First-principles data

Q: What does r2SCAN+rVV10 give for the band of the Mo-O stretch of O bonded to Hf and Mo (one mode per cell) at the reacting site after the step MoCl5 → MoCl4* + Cl* on clean (-111) surface of HfO2 in the monoclinic phase (cell area 1.3 nm²) (remark: not checked against measurements; the product may have lower forms)?
A: The out-of-plane IR intensity per cell is 57 km/mol.

Q: What does HSE06 on r2SCAN geometries give for an O atom (bonded to 1 Ga and 2 Zn; 3.58 Å from the defect) at interstitial H (charge +1; as a hydroxyl; nearest metals Zn at 2.4 Å, Ga at 2.4 Å, Zn at 2.5 Å, Zn at 2.7 Å and Ga at 2.9 Å) in amorphous oxide of Ga and Zn in the atomic ratio 1:2 (remark: such values missed their lab check; a learned potential made the glass)?
A: The ¹⁷O quadrupole coupling C_Q (eQV_zz/h) is 5.94 MHz.

Q: What does HSE06 ΔSCF on r2SCAN+rVV10 geometries give for a C atom (in C6H18N3Ti; bonded to 3 H and N; one of 6 alike) of the adsorbed product of the step O-H* + Ti(NMe2)4 → O-Ti(NMe2)3* + HNMe2 on hydroxylated bixbyite Y2O3(111), with 3.1 bridging OH per nm² (coverage 0.52 per nm²) (remark: not checked against measurements; the product may have lower forms)?
A: The core-level C 1s binding-energy shift relative to C bonded to 3 H and N in gaseous Ti(NMe2)4, a mean over 8 such atoms is -1.00 eV.

Task: estimate the rev-vdW-DF2 result for the reaction Ru(tmm)(CO)3* → Ru(CO)3* + tmm* on Al-terminated RuAl(100) precovered with 16.1 H per nm² (1.61 nm² cell, tmm: trimethylenemethane) (remark: this method missed its lab check on clean surfaces' barriers; DFT didn't follow the whole path; the clean surface's value is doubtful; it binds differently on the clean surface).
Answer: ETS(covered) − ETS(clean), both relative to the gas phase -0.88 eV